{"compound": "m-zirconium oxide", "system": "complex formed by Ti replacing Zr and La replacing Zr", "method": "HSE06 hybrid DFT", "remark": "the host may rearrange around La_Zr–Ti_Zr(+1)", "binding energy for La_Zr× + Ti_Zr• -> (La_Zr–Ti_Zr)• (positive means attraction) [eV]": 0.57}
{"compound": "monoclinic hafnium dioxide", "system": "complex formed by Lu replacing Hf and Ba replacing Hf", "method": "PBE0", "remark": "the host may rearrange around Ba_Hf–Lu_Hf(-1); the host may rearrange around Ba_Hf(0)", "binding energy for Ba_Hf× + Lu_Hf′ -> (Ba_Hf–Lu_Hf)′ (positive means attraction) [eV]": 0.31}
{"compound": "monoclinic gallia", "system": "complex formed by Ge replacing Ga and Ca replacing Ga", "method": "HSE06 hybrid DFT", "binding energy for Ca_Ga× + Ge_Ga• -> (Ca_Ga–Ge_Ga)• (positive means attraction) [eV]": 0.23, "binding energy for Ca_Ga′ + Ge_Ga• -> (Ca_Ga–Ge_Ga)× (positive means attraction) [eV]": 0.50}
{"compound": "α-quartz silicon(IV) oxide", "space_group": "P3₂21", "system": "complex formed by N replacing O and C replacing Si", "method": "PBE0", "binding energy for C_Si× + N_O× -> (C_Si–N_O)× (positive means attraction) [eV]": 0.84, "binding energy for C_Si× + N_O′ -> (C_Si–N_O)′ (positive means attraction) [eV]": 0.63}